DFT results

Within harmonic transition-state theory on rev-vdW-DF2, H atom transfer from adsorbed CH₃NCH₂ to the Al-terminated Al₃Ti(110) surface, leaving CH₃NCH* (remark: this method missed its lab check on barriers) is found to have a log10 of the forward rate coefficient in s⁻¹ at 200 °C of 9.1, a log10 of the forward rate coefficient in s⁻¹ at 300 °C of 9.9, a log10 of the forward rate coefficient in s⁻¹ at 400 °C of 10.4, a log10 of the reverse rate constant in s⁻¹ at 300 °C, per site at unit coverages of 10.0 and a log10 of the reactive uptake coefficient per gas-surface collision at T = 300 °C of 0.0. The reaction B-O + H2O → B-OH + H-O of one molecule with one B-O bond in BSG dielectric containing four boron atoms per 15 silicon atoms (represented by Si₃₀B₈O₇₂) (at one B–O–B linkage of 130°, 1.37 Å breaking bond selected for a low-energy final state, target B bonded to 3 O, leaving O to 2 B) was studied in r2SCAN+rVV10 (remark: this method missed its lab check on reaction energies; the glass is a bond-switching model), where its ΔGr (T = 25 °C, pi = 1 bar for every gas) equals -0.32 eV, its ΔGr (T = 400 °C, pi = 1 bar for every gas) equals 0.26 eV and its ΔGr (T = 900 °C, pi = 1 bar for every gas) equals 0.98 eV. An O atom (bonded to 2 Si at 1.62 Å with an angle of 127°; 2.7 Å into the amorphous SiO2 from the SiO2/HfO2 interface nearest the channel's lower face) in a stack of dielectric stack of HfO₂ on nitrided SiO₂ on the (001) surface of silicon was studied in PBEsol ΔSCF on HSE06 geometries (remark: atoms' shifts narrowly missed their lab check; one small model of the interface), where its O 1s CLS (ref. mean BE inside a-SiO₂ on the upper channel surface) equals 0.59 eV, its O 1s ΔBE (initial-state part, ref. mean BE inside a-SiO₂ on the top side of the channel) equals 0.43 eV and its final-state shift ΔE_final(O 1s) from the mean line inside the a-SiO₂ on the upper channel surface equals 0.16 eV. Sb on C's site in B4C (Cm) (on the 2a site with 6 B neighbours at a mean 1.74 Å) was studied in r2SCAN with HSE06 band edges (remark: this method missed its lab check), where its q_max (stable charge states) equals 1 e and its lowest stable net charge equals -1 e. Within DFT (r2SCAN), a free-standing 0.47 nm thick (111) film of Al3Sc (Pm-3m) (2 atomic layers, 300 K, current along [10-1]) (remark: not checked against measurements) is found to have a ballistic conductance per unit width at E − EF = -0.2 eV of 6.00 G₀/nm, a ballistic conductance per unit width at E − EF = -0.1 eV of 5.48 G₀/nm, a ballistic conductance per unit width at E − EF = +0.1 eV of 4.95 G₀/nm and a ballistic conductance per unit width at E − EF = +0.2 eV of 4.47 G₀/nm. Within r2SCAN+rVV10, a free-standing (001) film of 3 cation layers cut from anatase (I41/amd) TiO2 (bare) (remark: not checked against measurements) is found to have a mean cation q_Bader (cation layer 1 from the surface, two-face average) of 2.28 e and a mean cation q_Bader (cation layer 2 from the surface, two-face average) of 2.35 e. Within DFT-PBEsol, Cu_1 on Ir(100) (remark: the same calculation in r2SCAN+rVV10 missed its lab check on metal adatoms) is found to have an adsorption energy relative to the free atom (negative = bound) of -4.354 eV. the first intermediate in the aqueous cleavage of the Ge-H bond of Ge(GeH3)2F-H (a cluster model of germanium) by OH⁻ (3 further explicit waters, etchant at 1 mol/L, associative path; at this point: adduct) was studied in ωB97M-V/SMD//B3LYP-D4, where its WBI(Ge–H_leaving) equals 0.94, its intrinsic atomic orbital partial charge on the central germanium atom equals 0.58 e, its IAO partial charge of the leaving hydrogen atom equals -0.10 e and its bond order (Wiberg) of the new Ge–O linkage equals 0.56. A P_O center in ordered Hf₀.₅Zr₀.₅O₂ (No. 4) (ordered alloy, substitution at a 2a site surrounded by 2 zirconium, 1 hafnium and 1 oxygen atoms, on average 2.21 Å away) was studied in r2SCAN with HSE06 band edges (remark: the host's gap may be too narrow; this method missed its lab check), where its charge-state transition level (+3/+1) referenced to the VBM equals 2.75 eV, its charge-state transition level (+3/+1) under the CBM equals 2.95 eV, its charge-state transition level (+1/-1) referenced to the VBM equals 3.21 eV and its charge-state transition level (+1/-1) under the CBM equals 2.50 eV. Within PBEsol ΔSCF on r2SCAN+rVV10 geometries, a surface Hf atom (bonded to 6 O, and to N of the adsorbate; 1.8 Å below the adsorbate-free surface's top heavy atom; one of 2 alike) beside reacted Hf(NMe2)4 (split into C6H18HfN3 (on Hf and O) and C2H7N (with H from the slab, with no bond to the surface)) on hydroxylated m-HfO₂(1̄11) slab with 2.3 singly coordinated and 2.3 bridge-bonded OH groups per nm² of surface (0.76 nm⁻² coverage) (remark: its lab check passed, but had no case like this; its calibration, in a metal, may not carry over; other products may be lower; less sure for a transition metal in a compound) is found to have a Hf 4f7/2 core-electron binding energy (CEBE) from the adsorbate-free substrate's vacuum level on a scale anchored to one measured line of 20.92 eV. The reaction O-H* + MoCl5 → O-MoCl4* + HCl at a full inhibitor layer of 1-octanethiol (bound by OctSH + OH* → C8H17S* + H2O; 4.5 per nm²) on amorphous Al2O3 with 7.2 OH per nm² (1.11 nm² cell) was studied in r2SCAN+rVV10 (remark: not checked against measurements; one patch of a glass that a learned potential made; the separated products may be too high; the slab has a lower form), where its reaction energy from the separated reactants to the separated products equals 0.64 eV. Within DFT (r2SCAN), an O atom (bonded to 3 In; 3.29 Å from the defect) at interstitial H (charge -1; as H on metal; nearest metals In at 1.9 Å, In at 2.0 Å, Ga at 3.2 Å, Ga at 3.3 Å and Ga at 3.4 Å) in amorphous InGaZnO₄ (a-InGaZnO₄) (remark: such values missed their lab check; a learned potential made the glass; usually not the lowest form at this charge; includes a lasting rearrangement of the glass) is found to have a C_Q (e²qQ/h) of ¹⁷O of 4.79 MHz and a ηQ of 0.50. Within ωB97M-V/SMD//B3LYP-D4, the third intermediate in the aqueous cleavage of the Si-O bond of Si(OH)2-O in the ring Si(OH)2O(SiH2O)4 (a cluster model of SiO2) by HF with H3O⁺ (3 further explicit waters, etchant at 1 mol/L, its parts already together, associative path; at this point: adduct) is found to have a WBI(Si–O_leaving) of 0.38, an intrinsic atomic orbital partial charge on the central silicon atom of 1.93 e, an IAO partial charge of the leaving oxygen atom of -0.85 e and a bond order (Wiberg) of the new Si–F linkage of 0.53. the isolated neutral Y–Xe diatomic system (lowest-energy state found, zero impact parameter, as a function of c.m. collision energy) was studied in scalar-relativistic MP2 (remark: not checked against measurements), where its classical turning point at 1 eV equals 2.688 Å, its classical turning point at 3 eV equals 2.349 Å, its classical turning point at 30 eV equals 1.646 Å, its classical turning point at 100 eV equals 1.287 Å, its classical turning point at 300 eV equals 0.977 Å and its classical turning point at 1000 eV equals 0.707 Å. Within r2SCAN+rVV10, the reaction [C4H7O]* + HfCl4 → Cl* + [C4H7O]HfCl3* at a full inhibitor layer of butanal (bound by butanal → C4H7O* + ½ H2; 5.9 per nm²) on clean (110) surface of molybdenum (1.54 nm² supercell) (remark: not checked against measurements) is found to have an E(adsorbed products) − E(separated reactants) of 0.21 eV. Within DFT (r2SCAN), an O atom (bonded to 3 Ga; 3.62 Å from the defect) (the lower in coupling of 2 such) at interstitial H (charge -1; as a hydroxyl; nearest metals Ga at 2.4 Å, Ga at 2.7 Å, Ga at 2.8 Å, Ga at 2.9 Å and Ga at 3.1 Å) in amorphous Ga2O3 (remark: such values missed their lab check; a learned potential made the glass; metals trap two of the electrons, and in HSE06 such forms are almost never as stable as charge +1) is found to have a C_Q (e²qQ/h) of ¹⁷O of 3.94 MHz and a ηQ of 0.62. An O atom (bonded to 4 In at 2.09 to 2.28 Å) in amorphous In₂O₃ (a-In₂O₃) (defect-free quenched configuration #1) was studied in r2SCAN with semicore states (remark: such values missed their lab check; a learned potential made the glass), where its C_Q (e²qQ/h) of ¹⁷O equals 2.41 MHz. t-ZrO₂:Fe (P42/nmc) with 18.8% Fe on the cation sublattice and 4.69% charge-compensating V_O on the O sublattice (fully relaxed, single Zr₂₆Fe₆O₆₁ SQS) was studied in DFT (LDA) (remark: not checked against measurements; the tetragonal cell is distorted, and is tetragonal only on average; an electronic state is unsure), where its smallest of the three pseudocubic lattice parameters equals 5.000 Å, its intermediate edge length of the pseudocubic cell equals 5.021 Å and its longest cell edge in the pseudocubic setting equals 5.085 Å. Within ωB97X-D3(BJ), gaseous SiF3(OMe) (name: trifluoro(methoxy)silane) is found to have a distance from central Si to ligand F of 1.580 Å, a distance between Si and O of 1.600 Å, a min ∠F-Si-F of 107 °, a largest F–Si–F bond angle of 109 °, a min ∠F-Si-O of 109 ° and a maximum F-Si-O angle of 112 °. Within r2SCAN+rVV10 with PBEsol's Born charges and ε∞, rutile TiO₂ ((101) film strained 25% of the way to the lattice of RhO2, space group P21/c, the ideal rutile cell's axes, single domain at 0 K and fixed strain) (remark: this method missed its lab check; functionals disagree over twofold along one direction; undoped rutile TiO2 comes out much too soft) is found to have an avg. static dielectric constant κ of 287, a static εr perpendicular to the film surface of 361, a static κ along the a axis of 254, a zero-frequency dielectric constant for E ∥ b of 228 and a total (ionic + electronic) dielectric constant in the c direction of 379. Within r2SCAN-D4//ωB97X-D3(BJ), the gas-phase dissociative ionization e⁻ + SbH2Et → SbH2⁺ + C2H5 + 2 e⁻ (remark: not checked against measurements) is found to have an Eth (thermochemical, 0 K) of 10.90 eV. Within r2SCAN on r2SCAN+rVV10 geometries, a free-standing (100) film of 6 cation layers cut from body-centred tetragonal (P42/mnm) ZnO (indices based on a 5.5 × 5.5 × 3.3 Å unit cell, bare surfaces) (remark: not checked against measurements) is found to have a surface energy per unit area (mean of both faces) of 0.77 J m-2, an energy referenced to the bulk hexagonal wurtzite (P63mc) crystal of 208.4 meV per cation, an energy of the crystal that it was cut from relative to the bulk wurtzite (P63mc) phase of 65.5 meV per cation and a magnitude of the vacuum-level offset between the two faces of 0.01 eV. one Na atom on free-standing monolayer 1H-NbS2 with two S vacancies, one in each face and as close as they can be was studied in RPBE on rev-vdW-DF2 geometries (remark: the same calculation in r2SCAN+rVV10 missed its lab check), where its energy at the penetration transition state, referenced to the free atom equals 0.36 eV and its relative energy of the pass-through transition state (zero: adatom on pristine sheet) equals 3.22 eV. Within r2SCAN+rVV10, the etch step (*Si)3Si• + PF5(g) → (*Si)3SiF + PF4(g) (the dangling bond taking F from PF5) on Si(111), with one H on each top Si atom (1.15 nm² cell) (remark: its k-points omit Γ, so the gap may be too wide) is found to have an E_LUMO − E_vac of the slab (after the step, any gaseous product desorbed) of -3.83 eV. C on Si's site next to Ge on Si's site in beta-Si3N4 (P63/m) (charge -2, C1 symmetry, atom: the defect's C, with 3 N and 1 Si as neighbours) was studied in DFT (r2SCAN) (remark: further local modes may be missing), where its largest eigenvalue of the on-site force-constant matrix (all other atoms held fixed) equals 31.4 eV/Å², its second-largest eigenvalue of the single-atom Hessian (all other atoms frozen) equals 29.1 eV/Å² and its on-site IFC (softest axis, other atoms fixed) equals 19.9 eV/Å². Within ωB97X-D3(BJ), the gas-phase oxidative-addition TS for Ir(CH₂CHCH₂)(CO)₂ + SiH₂Cl₂ → IrH(CH₂CHCH₂)(SiHCl₂)(CO)₂ (via the spin-singlet route) is found to have a breaking silicon–hydrogen bond distance of 1.48 Å, a Mayer bond order (MBO) of the Si–H bond being broken of 0.88, an Ir-Si distance (forming bond) of 3.08 Å, a Mayer bond order of the developing iridium–silicon bond of 0.14, an Ir-H distance (forming bond) of 2.29 Å and a Mayer bond order of the developing iridium–hydrogen bond of 0.06. the transition state of the gas-phase ligand exchange MoO2F2 + AlH(CH3)2 → MoH(O)2F + Al(CH3)2F (singlet path, step 2 of 2) was studied in ωB97X-D3(BJ), where its d(Al–F) for the bond formed by the reaction equals 1.73 Å and its MBO of the Al–F bond that forms in the reaction equals 0.78. Within LAK on r2SCAN geometries, an O atom (bonded to 1 In, 1 Ga and 1 Zn at 1.83 to 2.04 Å) in amorphous In-Ga-Zn oxide (In:Ga:Zn = 5:1:6) (defect-free, quenched sample 1) (remark: such values missed their lab check; a learned potential made the glass) is found to have a C_Q (e²qQ/h) of ¹⁷O of 5.06 MHz. The reaction [C7H5O]* + Hf(NMe2)4 → NMe2* + [C7H5O]Hf(NMe2)3* (Hf(NMe2)4 = tetrakis(dimethylamido)hafnium) at a full inhibitor layer of benzaldehyde (bound by benzaldehyde → C7H5O* + ½ H2; 2.5 per nm²) on clean (0001) surface of ruthenium (1.57 nm² periodic slab, gas held at 10 Pa) was studied in transition-state theory on rev-vdW-DF2//r2SCAN+rVV10 (remark: not checked against measurements; from a constrained structure, not a true saddle; with estimated vibrations), where its log10 of the surface reaction rate constant relative to the adsorbed state, k in s⁻¹, T = 250 °C equals -13.6. Within DFT (r2SCAN), bulk Ge (Fd-3m) containing B_Ge defects at a site fraction of 0.781% (3.4×10²⁰ cm⁻³) (periodically doped with neutral impurities, r2SCAN cell parameters from before doping) is found to have a direction-averaged linear strain of the lattice at zero stress of -0.250 % and a doping-induced linear strain coefficient β (ε = βN) of -7.32 Å³. Within DFT (r2SCAN), interstitial Ti in amorphous NbN (starting positions at the largest voids, after relaxation, mean over sites) (remark: this method missed its lab check; a learned potential made the glass; some hops end in hardly any well; the glass settled further at some sites; single hops understate the barrier to diffusion) is found to have a min Em (single hop) of 1.46 eV and a solution energy at the transition state of the lowest-barrier hop (bulk Ti reference) of 0.03 eV. Within DFT (r2SCAN), F-43m 3C-SiC with Ge impurities filling 6.25% of the C sites (N_Ge = 3.0×10²¹ cm⁻³) (neutral dopants on a regular lattice, r2SCAN cell of the dopant-free crystal, SOC off) (remark: not checked against measurements) is found to have a computed band gap Eg of the undoped host of 1.720 eV and a computed doped-supercell band gap (filled to empty bands, sampled k-points) of 0.618 eV.